Computed values

At the DFT (PBEsol) level, anatase TiO2 [I41/amd] (under +0.75% of biaxial strain in the (001) plane) shows an a-axis length of 3.801 angstrom and a c-axis length of 9.479 angstrom. Experimentally, unstrained TiO2 (anatase, I41/amd) has a = 3.784, c = 9.507 Å. According to DFT (PBEsol), the (001) face of TaSb<sub>2</sub> (tantalum diantimonide) [C2/m, No. 12] (21.4 Å slab) has a DOS near E<sub>F</sub> (about ±0.2 eV) of 0.315 states/eV per atom. At the DFT-LDA level, the (100) face of ScIn<sub>3</sub>Te<sub>4</sub> [I-42m, No. 121] (8.3 Å slab) shows a surface formation energy of 0.25 J/m². According to MACE-MPA-0+D3(BJ) (machine-learned potential), the (110) surface of zinc-blende GaAs [F-43m] (8.0 Å film) has a surface formation energy of 0.82 J/m². Experiment gives it a surface energy of 0.73 J/m² (single crystal, (110) face, indentation bend fracture). According to DFT (PBE), the (110) surface of Hf2Ta3C5 [I4/mmm] (6.8 Å film) has a DOS near E<sub>F</sub> (about ±0.2 eV) of 0.238 states/eV per atom. At the DFT (PBEsol) level, the (110) surface of L10 NiZn [P4/mmm] (7.7 Å film) (remark: doubtful: it includes the strain energy of another functional's geometry) shows a surface formation energy of 1.94 J/m². At the PET-OMAD-S (machine-learned potential) level, Bi3SbSeTe5 [Cm] shows an incompressibility of 30 GPa. According to HSE06@PBE, c-boron nitride has a calculated energy band gap of 5.86 eV. In experiments on BN (F-43m), the band gap is 6.0 eV (cubic (zincblende), indirect). At the MEAM (force field) level, the (110) face of fcc nickel (14.7 Å slab) shows a surface formation energy of 2.03 J/m². When Ni (Fm-3m) is measured, the mean surface energy is 2.28 J/m² (solid-vapor surface). According to DFT (PBE), La<sub>3</sub>Y<sub>3</sub>Nb<sub>2</sub>O<sub>14</sub> [Pm, No. 6] has a harmonic average of the effective mass of holes over crystal directions of 1.955 mₑ. According to DFT (PBEsol), the (100) face of GeSiN<sub>2</sub>O [P2<sub>1</sub>, No. 4] (14.4 Å slab) has a surface formation energy of 1.72 J/m². At the DFT (r2SCAN) level, LiBC<sub>5</sub> [Amm2, No. 38] shows a DOS near E<sub>F</sub> (about ±0.2 eV) of 0.021 states/eV per atom. According to DFT (PBEsol), germanium substituting for aluminum (Ge<sub>Al</sub>) in w-aluminum nitride (site fraction 1/24) has an a-axis length of 3.123 angstrom, a c-axis length of 5.011 angstrom, a ⟨d⟩ from the doped site to its 4 NNs of 2.012 angstrom and a change in average atomic volume of 1.174 %. According to PET-OMat-S (machine-learned potential), Au substituting for Cu in hcp Cu [P63/mmc] (1 in 36) has a substitution energy of -0.02 eV. According to DFT (r2SCAN), a neutral nitrogen interstitial defect (N<sub>i</sub>) in C54 titanium disilicide (36-atom supercell at +2.4% equibiaxial strain parallel to (001), Si-rich growth conditions) (remark: doubtful: it includes the strain energy of another functional's geometry) has a defect formation enthalpy ΔH<sub>f</sub> of 0.45 eV. According to DFT (PBEsol), NdTaO<sub>4</sub> (neodymium tantalate) [P2/c, No. 13] has a formation energy per atom of -3.27 eV atom⁻¹. At the DFT (r2SCAN) level, Ru2ZnSi [P4/mmm] shows a DOS near E<sub>F</sub> (about ±0.4 eV) of 0.730 states/eV per atom. At the SevenNet-0 (machine-learned potential) level, the (001) surface of MoGeSi [Cmcm] (4.6 Å film) shows a surface formation energy of 0.94 J/m². At the DFT (PBEsol) level, HfTaZr<sub>2</sub>Nb<sub>4</sub>W<sub>4</sub> [Pmm2, No. 25] shows a calculated energy band gap of 0.00 eV. According to PET-MAD-S 1.6 (machine-learned potential), a neutral aluminum-on-gallium antisite (Al<sub>Ga</sub>) in ordered Ga<sub>0.5</sub>Al<sub>0.5</sub>Sb [P3m1, No. 156] (36-atom supercell, elemental reference states) has a defect formation enthalpy ΔH<sub>f</sub> of -0.06 eV. At the PBE0@PBE level, CaMgO<sub>4</sub> [P2<sub>1</sub>/c, No. 14] shows a calculated largest energy gap near the Fermi level of 6.619 eV and a calculated E<sub>gap</sub> (HOMO-LUMO) of 6.619 eV. According to AM05, the (010) face of ordered Sc<sub>0.4</sub>In<sub>0.4</sub>Al<sub>0.2</sub>N [Imm2, No. 44] (9.1 Å slab) has an ionization potential (IP) of 3.93 eV. According to HSE06@PBE, the (11-20) face of ordered Hg<sub>0.5</sub>Mg<sub>0.5</sub>Te [R3m, No. 160] (9.2 Å slab) has a calculated minimum vertical band gap of 1.976 eV. At the DFT (PBE) level, the (10-10) face of epsilon-tantalum nitride [P-62m, No. 189] (16.6 Å slab) shows an avg. NN distance r<sub>NN</sub> of 2.093 angstrom, a vertical distance between the film's topmost and bottommost nuclei of 14.74 angstrom and a minimum atomic pair distance r<sub>min</sub> of 2.050 angstrom. According to hybrid DFT (HSE06), aluminum substituting for zinc (Al<sub>Zn</sub>) in Mg<sub>2</sub>ZnS<sub>3</sub> [P-3m1, No. 164] (site fraction 1/4) has a calculated largest energy gap near the Fermi level of 2.227 eV and a calculated E<sub>gap</sub> (HOMO-LUMO) of 0.000 eV. At the SevenNet-0 (machine-learned potential) level, the (001) face of alpha-tin [Fd-3m, No. 227] (film thickness: 11.4 Å, termination: H) shows an E<sub>surf</sub> with the bulk solid and H<sub>2</sub> molecules as reference states of 0.691 J/m². According to DFT (r2SCAN), a neutral magnesium-on-zinc antisite (Mg<sub>Zn</sub>) (site 2 of 2) in ordered Mg<sub>0.5</sub>Cd<sub>0.25</sub>Zn<sub>0.25</sub>Te [P1, No. 1] (periodic cell with 32 atoms) has a calculated largest energy gap near the Fermi level of 2.011 eV and a calculated E<sub>gap</sub> (HOMO-LUMO) of 2.011 eV. According to PET-OMAD-S (machine-learned potential), a neutral native nitrogen interstitial (N<sub>i</sub>) in Zr<sub>2</sub>CN [P4/mmm, No. 123] (32-atom supercell, elemental reference states) has a defect formation enthalpy ΔH<sub>f</sub> of 2.71 eV. According to PBE+D3(BJ), TaIrS<sub>4</sub> [Pmn2<sub>1</sub>, No. 31] has a formation energy per atom of -0.89 eV atom⁻¹. At the DFT (r2SCAN) level, rock-salt HfN [Fm-3m] shows a DOS near E<sub>F</sub> (about ±0.2 eV) of 0.289 states/eV per atom and an average band velocity magnitude at E<sub>F</sub> of 11.37 10⁵ m/s. At the PBE+D3(BJ) level, P substituting for S in NbWSSe3 [P3m1] (1 in 4) shows a DOS near E<sub>F</sub> (about ±0.4 eV) of 0.479 states/eV per atom. According to MACE-MPA-0 (machine-learned potential), ordered Ga<sub>0.4</sub>Al<sub>0.6</sub>P [Cm, No. 8] has an atomic volume of 20.8 A^3/atom.